zinc-blende GaP (F-43m), O on P's site next to Si on Ga's site, charge -1, spin 1/2, about C1 symmetry, nucleus: P with 4 Ga at 2.35 to 2.57 Å, 5.22 Å from the atom with the most spin
functional: PBEsol on HSE06 geometries
remark: this charge is never the stable one; the isotropic part lacks core polarization; in a test radical the isotropic part was over 25% off the all-electron value
isotropic ³¹P hyperfine coupling a: 248 MHz
axial ³¹P hyperfine coupling b (A∥ = a + 2b): 7.92 MHz

zinc blende indium monophosphide (F-43m, cubic), complex of In-site Cd and P-site C, charge -1, spin 1/2, about C3v symmetry, nucleus: P with 4 In at 2.55 to 2.61 Å, 3.93 Å from the atom with the most spin, mean of 3 alike
functional: r2SCAN on HSE06 geometries
remark: the isotropic part lacks core polarization
isotropic ³¹P hyperfine coupling a: 47.6 MHz
axial ³¹P hyperfine coupling b (A∥ = a + 2b): 15.6 MHz